DFT results

Compound, Case, Theory, Remark, Forward barrier from the local minimum just before the transition state [eV], Reverse barrier from the local minimum just after the transition state [eV]
reaction Cu(vtms)* → Cu* + vtms* on θ-CuAl2(101), "vtms: vinyltrimethylsilane, SiC5H12", non-spin-polarized r2SCAN+rVV10//rev-vdW-DF2 in VASP, the same calculation in rev-vdW-DF2 missed its lab check; these minima needn't be the lowest, 0.506, 0.222